Computed values

the study of adsorption in HSE06 (starting from r2SCAN's structures) run on hexagonal DyRhBi(112̄1) surface (P6̄2m) (remark: on one of two sides that nearly tie) finished: adsorption energy E_ads of CO calculated with the HSE06 hybrid functional = -1.865 eV, difference in adsorption energy (H minus CO) at the HSE06 level = 1.23 eV
the study of adsorption in HSE06 (starting from r2SCAN+rVV10's structures) run on In2TeSe (P-3m1), (0001) surface, slab: large finished: adsorption energy E_ads of CO calculated with the HSE06 hybrid functional = 0.01 eV
the study of adsorption in HSE06 (starting from r2SCAN's structures) run on monoclinic YCu₂ScTe₄(100) surface (P2/m) finished: adsorption energy E_ads of CO calculated with the HSE06 hybrid functional = -0.40 eV
the study of adsorption in HSE06 (starting from r2SCAN+rVV10's structures) run on chalcopyrite CdSnP2 (I-42d), (001) surface finished: adsorption energy E_ads of CO calculated with the HSE06 hybrid functional = -0.13 eV
the study of adsorption in HSE06 (starting from r2SCAN+rVV10's structures) run on orthorhombic AgSn₂Te₃(010) surface (Immm) finished: adsorption energy E_ads of CO calculated with the HSE06 hybrid functional = 0.04 eV
the study of adsorption in HSE06 (starting from r2SCAN's structures) run on monoclinic CuIn₅Te₈(101) surface (C2) finished: adsorption energy E_ads of CO calculated with the HSE06 hybrid functional = -0.51 eV
the study of adsorption in HSE06 (starting from r2SCAN's structures) run on trigonal MoAlGe(21̄1̄1) surface (P3₂12) finished: adsorption energy E_ads of CO calculated with the HSE06 hybrid functional = -2.028 eV
the study of adsorption in HSE06 (starting from r2SCAN's structures) run on monoclinic Ni₂Ge₃O₈(100) surface (C2/m) finished: adsorption energy E_ads of CO calculated with the HSE06 hybrid functional = -0.44 eV